Task: estimate the HSE06 result for W substituting for Hf adjacent to interstitial H (W_Hf–H_i) in monoclinic HfO2 in P21/c, No. 14 (charge -1, spin 1, about C1 symmetry, nucleus: H with 1 W at 1.64 Å, part of the defect, 1.64 Å from the atom with the most spin).
Answer: isotropic hyperfine constant a of the ¹H nucleus -45.0 MHz, ¹H anisotropic hyperfine constant b (A∥ = a + 2b) 11.1 MHz, ∫(ρ↑ − ρ↓) dV over the atom's Voronoi cell 0.073 electrons, s-projected spin magnetization within the atom's PAW sphere -0.022 electrons and atomic p spin population ρp (PAW sphere) 0.004 electrons

Task: estimate the PBEsol on HSE06 geometries result for interstitial H adjacent to interstitial H (H_i–H_i) in c-BN (charge +1, spin 1/2, about C3v symmetry, nucleus: H with 1 B at 1.31 Å, part of the defect and with the most spin) (remark: this charge is never the stable one).
Answer: isotropic hyperfine constant a of the ¹H nucleus 760 MHz, ¹H anisotropic hyperfine constant b (A∥ = a + 2b) 24.8 MHz and ∫(ρ↑ − ρ↓) dV over the atom's Voronoi cell 0.297 electrons